First-principles data

| Crystal | Case | Theory | Remark | Electronic adsorption energy ΔE_ads, exothermic negative [eV] |
|---|---|---|---|---|
| TiF4 on an otherwise clean Cu(111) surface | undissociated, 1.14 molecules/nm² | vdW-DF2 | the same calculation in r2SCAN+rVV10 missed its lab check | -0.24 |